First-principles data

At the DD-PBE0 on HSE06 geometries level, a Ta_i center in GaAs (charge +2, spin 3/2, about Td symmetry, nucleus: As with 4 Ga at 2.48 to 2.54 Å and 1 Ta at 2.84 Å, 2.84 Å from the atom with the most spin, mean of 6 alike) shows a C_Q(⁷⁵As) of -27.4 MHz and a Voronoi spin population of the atom of 0.112 electrons.